Computed values

Within harmonic transition-state theory on r2SCAN+rVV10//rev-vdW-DF2, SiF3N(CH3)2* dissociation to SiF2N(CH3)2* + F* on Si-terminated PtSi(011) (cell axes ordered b < a < c) (remark: the same calculation in rev-vdW-DF2 missed its lab check on barriers) is found to have a log10 of the reaction probability per incident gas molecule at 300 °C of -0.7.
Within harmonic transition-state theory on rev-vdW-DF2, the reaction Ni(CH2CHCH2)(Cp)* → Ni(Cp)* + CH2CHCH2* on Ni-terminated δ-Ni2Si(100) (axes b < a < c) precovered with 3.8 Cl per nm² (slab cell with a surface area of 1.05 nm²) (remark: this method missed its lab check on clean surfaces' barriers; the barrier may be too high, as the path starts above the reactants' lowest state; the layer rearranges into a higher form than its reference, and a lower one may exist; may be too fast, as any rise to the separated fragments isn't counted) is found to have a log10(reaction probability per collision from the gas) at 300 °C, site blocking by the layer ignored of 0.0.
the reaction Ir(MeCp)(chd)* → Ir(cyclo[C(CH2)CHCHCHCH])(chd)* + H* on Ir(211) precovered with 1.6 (MeCp) per nm² (1.82 nm² cell, chd: 1,3-cyclohexadiene) was studied in harmonic transition-state theory on rev-vdW-DF2 (remark: this method missed its lab check on clean surfaces' barriers; may be too fast, as any rise to the separated fragments isn't counted), where its log10(reaction probability per collision from the gas) at 300 °C, site blocking by the layer ignored equals 0.0.
the reaction Mo(PhMe)2* → Mo(cyclo[C(CH2)CHCHCHCHCH])(PhMe)* + H* on Mo(110) precovered with 9.1 NH per nm² (slab cell with a surface area of 1.75 nm²) was studied in harmonic transition-state theory on r2SCAN+rVV10//rev-vdW-DF2 (remark: the same calculation in rev-vdW-DF2 missed its lab check on clean surfaces' barriers; the layer has a lower arrangement that the search missed; the barrier may be too high, as the path starts above the reactants' lowest state; the layer rearranges into a higher form than its reference, and a lower one may exist; any barrier to entering the layer is left out; may be too fast, as any rise to the separated fragments isn't counted), where its log10(reaction probability per collision from the gas) at 300 °C, site blocking by the layer ignored equals -0.5.
the reaction Sc(Me-amd)Cp2* → Sc(CH3NC(CH3)NCH2)Cp2* + H* on Al/Sc-terminated Al3Sc(111) precovered with 10.3 Sc per nm² (2.03 nm² cell, Me-amd: N,N'-dimethylacetamidinate) was studied in harmonic transition-state theory on rev-vdW-DF2 (remark: this method missed its lab check on clean surfaces' barriers; may be too fast, as any rise to the separated fragments isn't counted; further bonds break past the saddle), where its log10 of the reaction probability per incident gas molecule at 300 °C equals 0.0.
the reaction Si2Cl6* → 2 SiCl3* on Si-terminated IrSi(011) (axes b < a < c) precovered with 19.1 Ir per nm² (slab cell with a surface area of 1.57 nm²) was studied in harmonic transition-state theory on r2SCAN+rVV10//rev-vdW-DF2 (remark: the same calculation in rev-vdW-DF2 missed its lab check on clean surfaces' barriers; DFT didn't follow the whole path; the saddle is mainly another motion than the bond's breaking; may be too fast, as any rise to the separated fragments isn't counted), where its log10 of the reaction probability per incident gas molecule at 300 °C equals -1.4.
the decomposition of surface-bound SiH3Cl to surface-bound SiH2Cl and H on Si-terminated MnP-type RhSi(011) (b < a < c) bearing a F precoverage of 15.2 per nm² (slab cell with a surface area of 1.58 nm²) was studied in harmonic transition-state theory on optB88-vdW//rev-vdW-DF2 (remark: the same calculation in rev-vdW-DF2 missed its lab check on clean surfaces' barriers; the layer has a lower arrangement that the search missed; the surface itself rearranges; counts from the reactant's rearranged layer; the top may be too high, as its layer is in a higher form than the reactant's; may include a further rebuilding of the surface; the layer is metastable; a lower path, on which other bonds change too, may exist; only an estimate, as no saddle converged; may be too fast, as any rise to the separated fragments isn't counted; a reactant or product has no intact minimum), where its log10(reaction probability per collision from the gas) at 300 °C, site blocking by the layer ignored equals -20.2.
*CH3CH2OH → *CH2CH2OH + *H on PF3*-precovered Ru(0001), 2.9 PF3* nm⁻² (slab cell with a surface area of 1.02 nm²) was studied in harmonic transition-state theory on r2SCAN+rVV10//rev-vdW-DF2 (remark: the same calculation in rev-vdW-DF2 missed its lab check on clean surfaces' barriers; any barrier to entering the layer is left out), where its log10(reaction probability per collision from the gas) at 300 °C, site blocking by the layer ignored equals 0.0.
the reaction Rh(EtCp)(cod)* → Rh(cyclo[C(CHCH3)CHCHCHCH])(cod)* + H* on Rh(111) precovered with 5.7 NH per nm² (1.57 nm² cell, cod: 1,5-cyclooctadiene) was studied in harmonic transition-state theory on rev-vdW-DF2 (remark: this method missed its lab check on clean surfaces' barriers; any barrier to entering the layer is left out; may be too fast, as any rise to the separated fragments isn't counted), where its log10(reaction probability per collision from the gas) at 300 °C, site blocking by the layer ignored equals -5.7.
H loss from adsorbed SiHCl3 to give SiCl3* and H* on the Co/Si termination of CoSi(100) after preadsorption of 4.3 PF3/nm² (slab cell with a surface area of 1.17 nm²) was studied in harmonic transition-state theory on r2SCAN+rVV10//rev-vdW-DF2 (remark: the same calculation in rev-vdW-DF2 missed its lab check on clean surfaces' barriers; the slab's lower magnetic state isn't used; may be too fast, as any rise to the separated fragments isn't counted), where its log10(reaction probability per collision from the gas) at 300 °C, site blocking by the layer ignored equals 0.0.
the surface reaction SiH3Cl* → SiH3* + Cl* on CsCl-type RuSi (110), Ru/Si-terminated, carrying 14.4 Si per nm² beforehand (slab cell with a surface area of 0.97 nm²) was studied in harmonic transition-state theory on RPBE//rev-vdW-DF2, where its log10 of the reaction probability per incident gas molecule at 300 °C equals -13.8.
the reaction Cu(hfac)(cod)* → Cu(cyclo[CCH2CH2CHCHCH2CH2CH])(hfac)* + H* on Al-terminated θ-CuAl2(001) precovered with 1.6 hfac per nm² (1.83 nm² cell, cod: 1,5-cyclooctadiene, hfac: hexafluoroacetylacetonate) was studied in harmonic transition-state theory on optB88-vdW//rev-vdW-DF2 (remark: the same calculation in rev-vdW-DF2 missed its lab check on clean surfaces' barriers; the barrier may be far too high, as the path may not begin at the reactant's lowest pose; the surface itself rearranges; the layer rearranges into a higher form than its reference, and a lower one may exist; may be too fast, as any rise to the separated fragments isn't counted), where its log10(reaction probability per collision from the gas) at 300 °C, site blocking by the layer ignored equals 0.0.
Within harmonic transition-state theory on r2SCAN+rVV10//rev-vdW-DF2, HCl* dissociation to Cl* + H* on Al-terminated Al3Ta(110) at a preadsorbed C density of 9.3 nm⁻² (slab cell with a surface area of 1.4 nm²) (remark: the same calculation in rev-vdW-DF2 missed its lab check on clean surfaces' barriers; the layer has a lower arrangement that the search missed; the barrier may be far too high, as the path may not begin at the reactant's lowest pose; the surface itself rearranges; the layer rearranges into a higher form than its reference, and a lower one may exist; the search may have missed a lower arrangement of the layer; may include a further rebuilding of the surface; any barrier to entering the layer is left out) is found to have a log10(reaction probability per collision from the gas) at 300 °C, site blocking by the layer ignored of -1.0.
chlorine transfer to the surface (Si2Cl6* → SiCl2SiCl3* + Cl*) on tetragonal MoSi2(112) with Si termination and an initial Cl adatom density of 6.5 nm⁻² (slab cell with a surface area of 1.24 nm²) was studied in harmonic transition-state theory on optB88-vdW//rev-vdW-DF2 (remark: the same calculation in rev-vdW-DF2 missed its lab check on clean surfaces' barriers; the saddle has no imaginary mode on a rigid slab; the surface itself rearranges; the layer rearranges into a higher form than its reference, and a lower one may exist; may include a further rebuilding of the surface; the barrier may be too low, as DFT didn't follow the whole path; may be too fast, as any rise to the separated fragments isn't counted), where its log10(reaction probability per collision from the gas) at 300 °C, site blocking by the layer ignored equals -14.0.
the reaction Ti(N(CH3)2)2Cl2* → Ti(CH3NCH2)(N(CH3)2)Cl2* + H* on Si-terminated C54-TiSi2(111) precovered with 3.7 N(CH3)2 per nm² (slab cell with a surface area of 1.36 nm²) was studied in harmonic transition-state theory on RPBE//rev-vdW-DF2 (remark: may be too fast, as any rise to the separated fragments isn't counted), where its log10(reaction probability per collision from the gas) at 300 °C, site blocking by the layer ignored equals -22.9.
Within harmonic transition-state theory on optB88-vdW//rev-vdW-DF2, the reaction SiCl4* → SiCl3* + Cl* on Si-terminated tetragonal WSi2(112) precovered with 6.4 Br per nm² (1.24 nm² cell) (remark: the same calculation in rev-vdW-DF2 missed its lab check on clean surfaces' barriers; the layer has a lower arrangement that the search missed; the surface itself rearranges; counts from the reactant's rearranged layer; the top may be too high, as its layer is in a higher form than the reactant's; may be too fast, as any rise to the separated fragments isn't counted) is found to have a log10(reaction probability per collision from the gas) at 300 °C, site blocking by the layer ignored of -17.0.
Within harmonic transition-state theory on RPBE//rev-vdW-DF2, the reaction HCl* → Cl* + H* on Al-terminated γ-TiAl(110) precovered with 11.0 Cl per nm² (slab cell with a surface area of 1.37 nm²) (remark: the layer has a lower arrangement that the search missed; the surface itself rearranges; counts from the reactant's rearranged layer; the top may be too high, as its layer is in a higher form than the reactant's; may include a further rebuilding of the surface; the layer is metastable) is found to have a log10(reaction probability per collision from the gas) at 300 °C, site blocking by the layer ignored of -30.5.
the dissociation of adsorbed Al(CH3)2Cl into adsorbed Al(CH3)Cl and CH3 on Al-terminated RuAl(100) with 13.0 preadsorbed F atoms per nm² (slab cell with a surface area of 1.07 nm²) was studied in harmonic transition-state theory on optB88-vdW//rev-vdW-DF2 (remark: the same calculation in rev-vdW-DF2 missed its lab check on clean surfaces' barriers; the barrier may be too high, as the path starts above the reactants' lowest state; the surface itself rearranges; the layer rearranges into a higher form than its reference, and a lower one may exist; any barrier to entering the layer is left out; may be too fast, as any rise to the separated fragments isn't counted), where its log10(reaction probability per collision from the gas) at 300 °C, site blocking by the layer ignored equals -0.1.
the reaction Ni(iPr-amd)2* → Ni(CH3CH(CH3)NC(CH3)NC(CH3)CH3)(iPr-amd)* + H* on Al/Ni-terminated NiAl(110) precovered with 0.6 iPr-amd per nm² (1.64 nm² cell, iPr-amd: N,N'-diisopropylacetamidinate) was studied in harmonic transition-state theory on r2SCAN+rVV10//rev-vdW-DF2 (remark: the same calculation in rev-vdW-DF2 missed its lab check on clean surfaces' barriers; any barrier to entering the layer is left out; may be too fast, as any rise to the separated fragments isn't counted), where its log10(reaction probability per collision from the gas) at 300 °C, site blocking by the layer ignored equals -1.7.
the decomposition of Co(CH2CHCH2)(CO)3* to Co(CH2CHCH)(CO)3* + H* over silicon-terminated CoSi2(111) with preadsorbed iodine (6.1 atoms/nm²) (slab cell with a surface area of 1.49 nm²) was studied in harmonic transition-state theory on RPBE//rev-vdW-DF2 (remark: the barrier may be far too high, as the path may not begin at the reactant's lowest pose; the layer rearranges into a higher form than its reference, and a lower one may exist; the search may have missed a lower arrangement of the layer; may be too fast, as any rise to the separated fragments isn't counted), where its log10(reaction probability per collision from the gas) at 300 °C, site blocking by the layer ignored equals -30.2.
the reaction Ni(iPr-dad)2* → Ni(CH3CH(CH3)NCHCHNC(CH3)CH3)(iPr-dad)* + H* on Ni/Si-terminated NiSi(111) precovered with 1.3 N(CH3)2 per nm² (1.54 nm² cell, iPr-dad: 1,4-diisopropyl-1,4-diazabutadiene) was studied in harmonic transition-state theory on RPBE//rev-vdW-DF2 (remark: any barrier to entering the layer is left out; may be too fast, as any rise to the separated fragments isn't counted), where its log10(reaction probability per collision from the gas) at 300 °C, site blocking by the layer ignored equals -20.3.